According to PBEsol, cubic BSb (F-43m) has a mean clamped-ion dielectric constant of 11.37, a directionally averaged long-wavelength refractive index of 3.371 and a birefringence (ne − no) of 0.000.
At the PBEsol level, tetragonal ordered In0.5Al0.5N (I-42d) (+2.4% biaxial strain in the (001) plane) (remark: doubtful) shows a mean clamped-ion dielectric constant of 6.324 and a directionally averaged long-wavelength refractive index of 2.515.